Calculations on Sc₂Al₃BN₆ (Cm, monoclinic) with PBE yield an average Sc-site bond length (4 nearest neighbors) of 2.064 Å.
Calculations on Sc₃GaP₄ (Cm, monoclinic) with PBEsol yield an average Sc-site bond length (4 nearest neighbors) of 2.537 Å.
With PBEsol, we obtain for ordered Sc₀.₅Al₀.₅N (C2/m, monoclinic) an average Sc-site bond length (4 nearest neighbors) of 2.116 Å.
Calculations on CuScO₂ (copper scandium oxide) (P4/mmm, tetragonal) with PBEsol (remark: doubtful) yield an average Sc-site bond length (4 nearest neighbors) of 2.374 Å.
With PBEsol, we obtain for LaScAl₂O₆ (I4̄2m, tetragonal) (remark: doubtful) an average Sc-site bond length (4 nearest neighbors) of 2.165 Å.